Simulation summary

Task: estimate the DFT-PBEsol result for Y-doped wurtzite Al0.67Sc0.33N with Y on 16.7% of cation sites ((0001) film at -3% biaxial strain, one quasi-random Al24Sc16Y8N48 cell) (remark: the same calculation in r2SCAN+rVV10 missed its lab check).
Answer: k_t² 15.8 %

Q: What does rev-vdW-DF2 give for subsurface O interstitial at the Si-terminated Mo3Si(110) surface (1.5 O atoms/nm², most stable site 2.15 to 4.3 Å deep)?
A: The O height above the topmost atoms of the clean surface is -3.56 Å, the nearest-neighbor O–Si distance is 1.70 Å, the nearest-neighbor O–Mo distance is 2.02 Å and the atoms-in-molecules (AIM) charge of oxygen is -1.42 e.

Task: estimate the DFT-r2SCAN result for an isolated [100] nanowire with a diameter of 1.02 nm, made of tetragonal NbAs (I4_1md) (16 atoms per repeat, as Nb8As8, 300 K, current along the wire) (remark: not checked against measurements; partly reconstructed from the ideal cut; magnetic here, unlike the bulk, perhaps spuriously).
Answer: ballistic conductance at E − EF = -0.2 eV 3.15 G₀, ballistic conductance at E − EF = -0.1 eV 2.36 G₀, ballistic conductance at E − EF = +0.1 eV 3.60 G₀ and ballistic conductance at E − EF = +0.2 eV 3.79 G₀

Task: estimate the r²SCAN on r²SCAN+rVV10 geometries result for a P atom (bonded to 3 H, and to Co of the surface) of intact adsorbed PH3 on CoSi2(111) (bare, Si-Co-Si termination) (coverage 0.91 per nm²).
Answer: initial-state Bader charge of P (no core hole) 1.55 e, Bader atomic charge q(P) in the core-hole final state, hole charge counted 0.18 e and adsorbate Bader electron gain in the core-hole state (overstates charge transfer) 0.78

Q: What does r²SCAN + T-matrix and Boltzmann transport give for W(Ga) in zinc blende GaP (F-43m) (charge +1, 2 unpaired electrons, no free-carrier scattering, 1e20 defects/cm³) (remark: this method missed its lab check on dopants that give free carriers; leaves out scattering by the defect's spin or reorientation)?
A: The LTC at room temperature with the defect modelled solely by its mass difference ΔM is 36.9 W/mK.

Q: What does DFT-HSE06 give for S(N) in beta-Si3N4 (P6_3/m) (on the N site with 3 Si neighbours at a mean 1.73 Å, net spin 0 μB at charge +1 and 1 μB at charge 0) (remark: one charge is never the lowest (negative U))?
A: The configuration-coordinate difference ΔQ between the q = +1 and q = 0 equilibrium geometries is 4.84 amu^½ Å and the largest atomic displacement between the +1 and 0 charge states is 0.84 Å.

Task: estimate the PBEsol ΔSCF on r²SCAN+rVV10 geometries result for a Ti atom (bonded to 4 F, and to 2 O of the surface) of intact adsorbed TiF4 on α-cristobalite SiO2(101) with 4.9 single silanols per nm² (coverage 0.61 per nm²) (remark: its lab check passed, but had no case like this; its calibration, in a metal, may not carry over; less sure, as electrons probably drifted into a level that the hole pulls down; less sure for a transition metal in a compound).
Answer: Ti 2p3/2 binding energy (referenced to the vacuum level of the adsorbate-free surface, calibrated to one measured line) 465.39 eV

Q: What does rev-vdW-DF2//r²SCAN+rVV10 give for the etch step CH3F(g) → CH3 (on 1 O) + F (on 2 Sr) (CH3F breaking its C-F bond) on bare tetragonal SrTiO3(001), SrO-ended (1.21 nm² cell) (remark: not checked against measurements)?
A: The reactant adsorption energy before reaction (negative means binding) is -0.37 eV and the ΔE_rxn (separated reactants → product) is -1.61 eV.

Task: estimate the harmonic transition-state theory on rev-vdW-DF2 result for CCC* + C* formation from the star isomer of C4* on the (211) surface of iridium (star-C4: three bare carbon atoms around a fourth) (remark: this method missed its lab check on barriers; the surface itself rearranges).
Answer: log10(k1/s⁻¹), forward step, T = 200 °C 6.1, log10(k1/s⁻¹), forward step, T = 300 °C 7.5 and log10(k1/s⁻¹), forward step, T = 400 °C 8.4

Q: What does DD-RSH-CAM give for F(i) in orthorhombic Si2ON2 (Cmc2_1) (remark: a lower state may be missing; the host's gap may be too wide; this method missed its lab check)?
A: The trap level Et − Ev (-/+) is 2.03 eV and the trap depth Ec − Et (-/+) is 6.08 eV.

Task: estimate the ωB97M-V//ωB97X-D3(BJ) result for the process PH(SiH3)(g) + e⁻ → P(SiH3)⁺(g, rearranged) + H(g) + 2e⁻ (remark: not checked against measurements).
Answer: thermochemical reaction threshold ΔE(0 K) 11.17 eV

Q: What does r²SCAN+rVV10 give for SiH(NMe2)3 adsorbed on θ-TaN(0001), with a full layer of NH in the places of the next N (coverage 1.12 per nm², intact) (remark: not checked against measurements; an idealized termination)?
A: The adsorbate binding energy Eb (more negative = stronger binding) is -0.72 eV.

Q: What does HSE06-D3//r²SCAN+rVV10 give for Cr(CO)6 on am-HfO2 with a surface OH concentration of 6.7×10¹⁴ cm⁻² (coverage 0.84 per nm², intact) (remark: not checked against measurements; one small patch, and a learned potential made the glass)?
A: The adsorbate binding energy Eb (more negative = stronger binding) is -0.94 eV.

Task: estimate the DD-RSH-CAM result for Hf(Si) in zinc blende Ge0.5Si0.5 (remark: spin-orbit coupling matters here, and is left out; less sure for a partly filled d or f shell).
Answer: trap level Et − Ev (0/+) 0.10 eV and trap depth Ec − Et (0/+) 0.91 eV

Q: What does DFT-r2SCAN give for an In atom (bonded to 5 O; to 6 O without the defect; 2.63 Å from the defect) at an O vacancy (charge 0; the missing O was bonded to 3 In; nearest metals In at 1.7 Å, In at 2.0 Å, In at 2.6 Å, Zn at 3.3 Å and In at 3.6 Å) in amorphous In-Ga-Zn oxide (In:Ga:Zn = 3:1:1) (remark: such values missed their lab check, which had only other elements; a learned potential made the glass)?
A: The indium-115 quadrupolar coupling C_Q is 309 MHz and the electric field gradient asymmetry parameter is 0.54.

Task: estimate the LAK on r²SCAN geometries result for GaN:Te (P6_3mc, N_Te = 6.1×10²⁰ cm⁻³, substitutional on 1.39% of the N sublattice) (periodic array of neutral dopants, at the undoped r2SCAN lattice, no spin-orbit coupling) (remark: not checked against measurements).
Answer: rms electron–defect scattering matrix element of the dopant multiplied by supercell volume Ω, for q = 0.40 Å⁻¹ at 0.65 eV from the conduction band edge 110 eV Å³

Task: estimate the rev-vdW-DF2 result for CH3C(CH2)OH/Ru(10-15) (remark: this method missed its lab check on binding energies).
Answer: harmonic ΔG_ads at 200 °C, 10 Pa -0.62 eV, harmonic ΔG_ads at 300 °C, 10 Pa -0.35 eV and harmonic ΔG_ads at 400 °C, 10 Pa -0.08 eV

Q: What does PBE0-D3(BJ)//ωB97X-D3(BJ) give for the gas-phase dissociation MeNHNH2 → NHMe + NH2 (parent molecule: methylhydrazine) (remark: not checked against measurements)?
A: The bond strength (BDE, 0 K) is 2.62 eV.

Q: What does RPBE at r²SCAN's lattice give for B(i) in diamond cubic Si (charge -1, C1 but nearly Cs symmetry, local vibrational mode: the highest of 3)?
A: The harmonic vibrational frequency (64-site supercell, single k-point) is 813 cm-1.

Q: What does r²SCAN+rVV10 give for wurtzite GaN with 8.33% Ca and 8.33% Si on the cation sublattice ((0001) film at -2% biaxial strain, one quasi-random Ga40Ca4Si4N48 cell, single domain) (remark: not checked against measurements)?
A: The e33 is 0.48 C/m2, the e31 is -0.56 C/m2, the e15 is -0.48 C/m2 and the effective thin-film piezoelectric coefficient e31,f is -0.70 C/m2.

Task: estimate the rev-vdW-DF2 result for the (CH3)3CNH adsorbate on the Si termination of hexagonal MoSi2(10-11) (remark: this method missed its lab check).
Answer: formation energy relative to CH4(g), NH3(g) and H2(g) 1.25 eV

Q: What does ωB97M-V//ωB97X-D3(BJ) give for the breakup of free Ru(CO)4(N2)⁺ into the N2⁺ fragment ion and its neutral partner Ru(CO)4 (remark: not checked against measurements; far from the other functionals)?
A: The fragmentation energy at 0 K is 9.15 eV.

Q: What does r²SCAN on HSE06 geometries give for interstitial N in HfZrO4 (Pc) (polar orthorhombic phase, Hf and Zr in alternate (001) planes, charge 0, spin 1/2, about C1 symmetry, nucleus: N with 1 O at 1.34 Å, 1 Hf at 2.11 Å and 2 Zr at 2.12 to 2.89 Å, part of the defect and with the most spin)?
A: The ¹⁴N nuclear quadrupole coupling constant is -6.15 MHz and the N↑ − N↓ in the atom's Voronoi cell is 0.682 electrons.

Task: estimate the B2GP-PLYP-D3(BJ)//ωB97X-D3(BJ) result for the gas-phase ion-pair formation e⁻ + GeEt → Ge⁻ + C2H5⁺ + e⁻ (remark: not checked against measurements).
Answer: thermochemical reaction threshold ΔE(0 K) 9.35 eV